DFT results

| crystal | space group | system | method | energy relative to the unstrained cell [meV/atom] | mean in-plane stress, positive in tension [GPa] |
|---|---|---|---|---|---|
| RuCo$_3$Si$_4$ | R3 | +3% biaxial strain in the (10-10) plane | MACE-MPA-0 (machine-learned potential) | 25.11 | 11.02 |